DFT results

formula & symmetry & system & theory & remark & result \\
\hline
FeCoC$_{2}$O$_{6}$ & R$\bar{3}$ & -1.6% equibiaxial strain in (0001) & PBE+U & - & density of states within about 0.2 eV of the Fermi level 0.418 states/eV per atom; spin polarisation near the Fermi level -100 %; largest spin moment on one atom 3.655 μB \\
CsCl-type ruthenium monosilicide & Pm$\bar{3}$m & under 6 GPa pressure & PW91 & doubtful & density of states within about 0.2 eV of the Fermi level 0.113 states/eV per atom \\
Mn$_{2}$CuAl & Pmmm & sheared by +1.5% between the [010] and [100] axes & DFT (LDA) & - & density of states within about 0.2 eV of the Fermi level 0.941 states/eV per atom; mean Fermi velocity 2.597 10⁵ m/s; spin polarisation near the Fermi level 15.17 %; largest spin moment on one atom 2.207 μB; energy relative to the unstrained cell 1.197 meV/atom; shear stress 2.182 GPa \\
CaCuO$_{2}$ & P4/mmm & - & DFT-r2SCAN & - & density of states within about 0.2 eV of the Fermi level 0.174 states/eV per atom; mean Fermi velocity 6.798 10⁵ m/s \\